Calculated properties

We ran r2SCAN + T-matrix and Boltzmann transport on an Ag atom occupying a Si lattice site in 4H-carborundum (P6_3mc, No. 186) (4H crystal, h site of the Si sublattice, uncharged defects, spin 2S = 3, n_def = 1×10²⁰ cm⁻³) (remark: this method missed its lab check; leaves out scattering by the defect's spin or reorientation) and found that its average phonon-defect scattering rate at 2 THz due to force-constant changes only is 0.21 ns⁻¹, its average phonon-defect scattering rate at 3 THz due to force-constant changes only is 1.2 ns⁻¹, its average phonon-defect scattering rate at 4 THz due to force-constant changes only is 4.7 ns⁻¹, its average phonon-defect scattering rate at 6 THz due to force-constant changes only is 90 ns⁻¹, its average phonon-defect scattering rate at 8 THz due to force-constant changes only is 130 ns⁻¹ and its average phonon-defect scattering rate at 12 THz due to force-constant changes only is 88 ns⁻¹.